Formula & Space group & Functional & Theoretical band gap [eV] \\
\hline
BaCa₃Se₄ & Cmmm & DD-RSH-CAM & 3.4 \\